r²SCAN run on TlZnLa in P6_3/mmc finished: computed energy gap = 0.0 eV
RPBE run on HgSb2(0001) slab in P-3m1 finished: surface formation energy = 0.0 J m⁻²
r2SCAN+U run on Sr8Y3Cu8Nb4O32B in P1 finished: formation energy = -2.6 eV per atom
r²SCAN run on ScTi2N3 in P-3m1 finished: G-modulus = 190 GPa, E = 461 GPa
r2SCAN+rVV10 run on ZrLiSb in P4/nmm finished: density ρ = 6.06 g/cc, energy above the convex hull of competing phases = 44 meV atom⁻¹, E_coh = 4.22 eV per atom, Fermi-level density of states = 0.41 per eV per atom
HSE06 run on ilmenite-type zinc metagermanate in R-3 finished: computed Eg (direct) = 4.64 eV, density ρ = 6.25 g/cc, energy above the convex hull of competing phases = 37 meV atom⁻¹
r²SCAN run on VHfSi in Pnma (remark: the magnetic order is undecided) finished: magnetization M = 0.0 μ_B/atom
r²SCAN run on Zn2Au5Ag5 in C2/m finished: formation energy = -0.1 eV per atom